Simulation summary

Within HSE06, tantalum on a lattice site in Si-I (charge -1, spin 1, about Td symmetry, nucleus: Si with 4 Si at 2.36 Å, 8.05 Å from the atom with the most spin, mean of 24 alike) (remark: the isotropic part lacks core polarization) is found to have an isotropic hyperfine constant a(²⁹Si) of -0.86 MHz and an A$_{dip}$(²⁹Si) (A∥ = A$_{iso}$ + 2A_dip) of -0.03 MHz.